## amorphous SiO2 with 4.1 Si-CH3 groups/nm², F atom (bonded to C of the surface) of reacted ClF3 (split into ClF (with no bond to the surface), CH3F (with CH3 from the slab, with no bond to the surface) and F (on Si)), adsorbed at an areal density of 0.69/nm²
r2SCAN ΔSCF on r2SCAN+rVV10 geometries results
remark: not checked against measurements; one small patch, and a learned potential made the glass; other products may be lower
F 1s binding energy shift relative to the average over inequivalent F atoms bonded to Cl in gas-phase ClF3: -1.97 eV
initial-state part of the F 1s shift (relative to F bonded to Cl in gaseous ClF3, the mean over its unlike such atoms): -2.10 eV
final-state (screening) part of the F 1s shift (relative to F bonded to Cl in gaseous ClF3, the mean over its unlike such atoms): 0.13 eV

## low-density a-InGaZnO4 (ρ = 5.53 g/cm³), Zn atom (bonded to 4 O; 3.42 Å from the defect) at an O vacancy holding one H (charge +1; as H on metal; the missing O was bonded to 3 In and 1 Ga; nearest metals Ga at 1.9 Å, In at 2.3 Å, In at 2.4 Å, In at 2.5 Å and In at 3.0 Å)
LAK on r2SCAN geometries results
remark: such values missed their lab check; a learned potential made the glass
⁶⁷Zn C_Q: 13.1 MHz